First-principles data

According to rev-vdW-DF2 with HSE06 band edges, Ruᵢ in cubic AlIn₃As₄ (P-43m, No. 215) (an ordered alloy, with the pure elements as reservoirs) (remark: a lower state may be missing; not checked against measurements) has a formation energy with the Fermi level at midgap of 2.85 eV and a q minimizing the formation energy E_f(q) at EF = Eg/2 above the VBM of 1 e.
According to r2SCAN, an O atom (bonded to 3 Ga at 1.85 to 1.90 Å) (the lower in coupling of 2 such) in Ga₂O₃ in the amorphous phase (defect-free, quenched sample 3) (remark: such values missed their lab check; a learned potential made the glass) has a NQCC C_Q for ¹⁷O of 4.50 MHz and an asymmetry parameter of the nuclear quadrupole interaction of 0.25.
At the rev-vdW-DF2 level, NH3 adsorbed on W(110) shows a d(N_ads–W_surf), shortest of 2.28 Å and a longest N–H bond in the adsorbed species of 1.03 Å.
At the PBEsol level, O solute at an asymmetric Σ75 (3 -4 0)/(2 -11 10) boundary (θ = 52.2°) in BCC Mo (lowest arrangement found, 1.34 solute atoms per nm²) (remark: not checked against measurements) shows an average segregation energy per solute atom, referenced to the solute's most stable site in bulk Mo (negative = bound) of -2.68 eV.
According to HSE06-D3//r²SCAN+rVV10, (3-aminopropyl)triethoxysilane adsorbed on 4H-SiC(0001), with one OH on each top Si atom (coverage 0.56 per nm², intact) (remark: not checked against measurements; an idealized termination) has an Ead (negative values indicate attraction to the surface) of -1.19 eV.
According to DD-RSH-CAM, Cᵢ in zinc-blende BP (remark: a lower state may be missing; this method missed its lab check on levels) has a zero-phonon line for hole capture in charge state 0 of 0.98 eV.
At the HSE06 level, a Si dangling bond (backed by three N) with added S near the interface of SiO2 on Si3N4 (2.0 Å into the amorphous Si3N4 from interface 1) (remark: one site in one model; shallow levels aren't counted; a lower structure may be missing; the passivant also bonds to other atoms) shows a thermodynamically stable charge state with EF at the valence band maximum of amorphous Si₃N₄ of 1 e and a stable defect charge for the Fermi level at the bottom of the conduction band of amorphous Si₃N₄ of -1 e.
At the r²SCAN+rVV10//rev-vdW-DF2 level, adsorbed cyclo[CH₂CH₂CHCHCH] on the Si-terminated NbSi₂(10-12) surface (remark: the same calculation in rev-vdW-DF2 missed its lab check) shows an E_form using CH₄ gas and H₂ gas as references of 4.56 eV.
At the r2SCAN level, S_O in c-In₂O₃ (net spin 1 μB at charge +1 and 0 μB at charge 0) (remark: one charge is never the lowest (negative U); the host also self-traps holes; such energies were too low in their lab check) shows an E_opt (vertical), hole photoionization to the valence band from charge +1 of 1.45 eV.
According to r²SCAN + Boltzmann transport with a constant mean free path, Al₂Ti₅C₃ MAX phase (r2SCAN structure) (remark: not checked against measurements) has a Δρ⊥/ρ0 (orbital, averaged over three axes, Bλ = 100 T·nm) of 3.0 %, a Δρ⊥/ρ0 (orbital, averaged over three axes, Bλ = 1000 T·nm) of 92 %, an orbital Δρ∥/ρ0 averaged over three axes at Bℓ = 100 T·nm of 1.5 % and an orbital Δρ∥/ρ0 averaged over three axes at Bℓ = 1000 T·nm of 20 %.
At the a collision-limit estimate on CCSD(T)//PBE0-D3(BJ) level, the gas-phase reaction [Mo(OH)5]2 → 2 Mo(OH)5 (remark: not checked against measurements; a ground state's spin is unsure) shows an upper-limit estimate of log10(k∞ / s⁻¹) at T = 200 °C of 10.6 and an upper-limit estimate of log10(k∞ / s⁻¹) at T = 300 °C of 12.4.
At the r2SCAN level, a Ta_Zr-Hᵢ pair in monoclinic ZrO₂ (charge 0, C1 symmetry, local vibrational mode: the 3rd highest of 3) shows a fractional contribution of the defect's hydrogen atom to the kinetic energy of the mode of 0.90 and a fraction of the mode's kinetic energy on a nearby O atom of 0.06.
At the rev-vdW-DF2//r²SCAN+rVV10 level, the reaction NH2(surface) + 1/2 F2(g) → F(surface) + 1/2 N2(g) + H2(g) on AlN(0001) with 75% of the surface Al atoms terminated by NH₂ and 25% by NH₃, after replacement of 9.0 NH₂/nm² with F (1.00 nm² cell) (remark: not checked against measurements; the polar slab has an unscreened field) shows an avg. reaction energy, zero to current coverage of -3.20 eV.
According to r²SCAN+rVV10, iridium cluster (n = 6) on a monolayer MoS₂ support (lowest heaped or upright form) has a smallest Ir-Ir separation within the cluster of 2.34 Å, a nearest-neighbor distance to a surface S atom of 2.18 Å, a Bader charge transfer from the cluster to the support (positive when the cluster loses electrons) of 0.36 e, a sum of the Hirshfeld spin moments of the cluster atoms of 3.8 μB and a binding energy of the cluster to the surface, relative to the free cluster in the same frozen geometry (positive if bound) of 5.56 eV.
At the ωB97M-V/SMD//B3LYP-D4 level, Si–O bond cleavage in SiH(OH)₂–OSiH₃ (HSQ cluster model) by H₃PO₄ in aqueous solution (3 further explicit waters, etchant at 1 mol/L, associative path) (remark: this method missed its lab check) shows an electronic energy of the reactant complex relative to the isolated reactants of -47.3 kJ mol⁻¹, a ΔE‡_el (separated reactants → TS1, Si-O bond formation) of -20.0 kJ mol⁻¹, an electronic energy ΔE of the first intermediate (an adduct) with the separated reactants as zero of -23.0 kJ mol⁻¹, an electronic energy of the hydrogen-transfer transition state (TS2) referenced to the infinitely separated reactants of 7.5 kJ mol⁻¹, an electronic energy of the second intermediate (adduct) relative to the isolated reactants of 0.4 kJ mol⁻¹ and a TS3 electronic energy (Si-O bond breaks, vs. free reactants) of 3.9 kJ mol⁻¹.
According to PBEsol at r²SCAN's lattice, a Hᵢ-Hᵢ pair in diamond cubic Si (Fd-3m, No. 227) (charge 0, nearly D2d symmetry, local vibrational mode: the 3rd highest of 4, mainly a rattling of the whole H2 molecule) has a harmonic wavenumber for a supercell of 64 lattice sites with single-k-point sampling of 744 cm⁻¹.
At the r2SCAN level, O at the coincidence interface of Rh(111) with O-terminated α-quartz SiO2(0001) (one solute atom per 0.81 nm², matched at 13:4 surface cells, rotated by 13.9°, SiO2 strained by -1.5% and -1.5%) (remark: not checked against measurements; an idealized interface, with no sites tried inside the SiO2; the host has moments that may be an artifact; the fracture surfaces are metastable; the bare oxygen-rich face may have a lower form) shows an energy to move a solute from an interstitial site in bulk Rh to the Rh fracture surface (negative if bound) of -3.18 eV.
According to rev-vdW-DF2//r²SCAN+rVV10, the reaction Al* + F* + HCl(g) → AlCl* + HF(g) at a top Al atom (originally bonded to 5 F) on α-AlF₃(01-12), 5c site (1.92 nm² cell) (remark: not checked against measurements; a state may be metastable) has a ΔE_uptake of the ligand of 0.97 eV.
At the rev-vdW-DF2 with HSE06 band edges level, Pb_Hf in monoclinic HfO₂ (P2₁/c, No. 14) (with the pure elements as reservoirs) (remark: not checked against measurements) shows a formation energy with the Fermi level at midgap of 8.69 eV and a q minimizing the formation energy E_f(q) at EF = Eg/2 above the VBM of 0.00 e.
At the transition-state theory with Eckart tunneling on PW6B95-D3(BJ)//ωB97X-D3(BJ) level, the bimolecular gas-phase abstraction step CH₃ + RhH(CO)₄ → CH₄ + Rh(CO)₄ (remark: not checked against measurements; overstated, as the saddle lies below the reactants) shows a log10(k∞/cm³ molecule⁻¹ s⁻¹) at 100 °C of -12.1, a log10(k∞/cm³ molecule⁻¹ s⁻¹) at 200 °C of -12.2, a log10(k∞/cm³ molecule⁻¹ s⁻¹) at 300 °C of -12.2 and a log10(k∞/cm³ molecule⁻¹ s⁻¹) at 400 °C of -12.1.
According to HSE06 on r²SCAN geometries, an interstitial Na in OSG (SiCOH) (a quarter of bridging linkages CH₂) (charge 0, mean over cells) (remark: not checked against measurements; the glass is a bond-switching model; charge or spin leaves the guest in some cells; an electronic state is unsure) has an activation barrier for moving 10 Å from the ground-state site of 0.61 eV.
According to HSE06 on r²SCAN geometries, a Zn atom (bonded to 4 O; 3.93 Å from the defect) at an O vacancy (charge 0; the missing O was bonded to 1 In, 1 Ga and 2 Zn; nearest metals Ga at 1.5 Å, In at 2.0 Å, Zn at 2.1 Å, Zn at 2.8 Å and Zn at 2.9 Å) in amorphous 5:1:6 indium-gallium-zinc oxide (remark: such values missed their lab check; a learned potential made the glass) has a ⁶⁷Zn NMR quadrupolar coupling parameter C_Q of 22.7 MHz.
At the HSE06 level, D022-Ga₃Ti (r2SCAN structure) shows a G/A (ballistic) across (001) of 0.491 ×10¹⁵ S/m², a G/A (ballistic) across (100) of 0.540 ×10¹⁵ S/m², a G/A (ballistic) across (110) of 0.498 ×10¹⁵ S/m², a G/A (ballistic) across (101) of 0.543 ×10¹⁵ S/m² and a G/A (ballistic) across (111) of 0.502 ×10¹⁵ S/m².
At the r²SCAN-D4/SMD//B3LYP-D4 with 12 explicit outer waters level, the aqueous equilibrium [Co(H2O)6]²⁺ + P2O7⁴⁻ ⇌ [Co(P2O7)(H2O)4]²⁻ + 2 H2O (ligand, in any protonation state: pyrophosphate) (remark: the same calculation in ωB97M-V/SMD missed its lab check; the method's mean absolute error on like measurements is 1.9 log units) shows a log K for binding at 25 °C of 13.9.